Computed values

the Boltzmann equation for a metal (r2SCAN, scaled by Ziman's formula, with PBEsol's spin-orbit correction) run on Ta2Cr3Si (P63/mmc) finished: ρph(77 K) from Ziman's resistivity formula = 2.91 μΩ·cm